Ta(110) on a Sr2TiO4(001) substrate by r2SCAN+rVV10 (remark: this method failed a lab check: work of separation) => work per unit area to separate the interface into two free surfaces 1.77 J/m2
InAs0.875P0.125/In0.625Al0.375As0.25P0.75 on InAs0.25P0.75(001) by HSE06+SOC => conduction band offset of the second layer with respect to the first layer 0.772 eV, valence band offset of the first layer with respect to the second layer 0.415 eV, calculated band gap of the first layer 0.439 eV, calculated band gap of the second layer 1.63 eV
NiAl(111) on an Ir(111) substrate by r2SCAN+rVV10 => work per unit area to separate the interface into two free surfaces 4.20 J/m2, smallest cross-interface atomic separation 2.35 Å, junction contact potential -1.36 eV
TiGe2(111) on a Tc(0001) substrate by r2SCAN+rVV10 => work per unit area to separate the interface into two free surfaces 3.37 J/m2, smallest cross-interface atomic separation 2.40 Å, junction contact potential -0.278 eV
NdSb(100) on a TiO2(100) [P42/mnm] substrate by r2SCAN+rVV10 => smallest cross-interface atomic separation 2.35 Å, interface dipole potential -1.51 eV
KF(100)/BaSnO3(100) heterojunction by r2SCAN+rVV10 with HSE06 band edges => valence band offset of the film with respect to the substrate -3.45 eV, conduction band offset of the film with respect to the substrate 2.36 eV
Hf3CoSi3 (space group C2/m, No. 12) by DFT (r2SCAN) => W_adh with Ru(0001) (DFT, r²SCAN) 4.00 J/m2, r2SCAN interface energy with Ru(0001) 0.71 J/m2, ratio of work of adhesion to work of cohesion for the interface with Ru(0001) (DFT-r2SCAN) 0.71
LaSn3(100) on a CoSi(100) substrate by r2SCAN+rVV10 => work per unit area to separate the interface into two free surfaces 2.21 J/m2, smallest cross-interface atomic separation 2.41 Å, junction contact potential -1.32 eV
film of Pt2Si3(0001) on Ge(111) by r2SCAN+rVV10 with HSE06 band edges (remark: this method failed a lab check: a barrier's change between two metals on one substrate) => Schottky barrier to the conduction band 0.810 eV, Schottky barrier to the valence band -0.139 eV
P-3m1 CaI2(0001) on Fd-3m Si(111) by r2SCAN+rVV10 => smallest cross-interface atomic separation 3.76 Å
Fm-3m Au(100) on I4/mcm Ba3TiS5(001) by r2SCAN+rVV10 => smallest cross-interface atomic separation 2.38 Å, interface dipole potential 1.52 eV
AlP(110) contacted by HfSi2 by r2SCAN with HSE06 band edges (remark: this method failed a lab check: a barrier's change between two contacts on one III–V crystal; this method failed a lab check: a barrier's change between two nitrides or other such compounds on Si or Ge) => Schottky barrier to the conduction band 0.581 eV, Schottky barrier to the valence band 1.68 eV